Q: What does PET-OMat-S (machine-learned potential) give for Mn₂FeNi₃ (space group Pmmm, orthorhombic)?
A: The formation enthalpy is -0.03 eV atom⁻¹.

Q: What does PET-OMat-S (machine-learned potential) give for Sr₃Sc₃In₂C₂ (space group P4̄m2, tetragonal)?
A: The formation enthalpy is -0.11 eV atom⁻¹.

Task: estimate the rSCAN result for ordered MgZr₀.₅Ti₀.₅O₃ (space group P4/mmm, tetragonal) (remark: doubtful: it includes the strain energy of another functional's geometry).
Answer: formation enthalpy -2.76 eV atom⁻¹

Q: What does vdW-DF-cx give for In2AlGaAs3Sb (space group Amm2) (Amm2 order with 50% unlike pairs) (remark: doubtful: it includes the strain energy of another functional's geometry)?
A: The formation enthalpy is -0.22 eV atom⁻¹.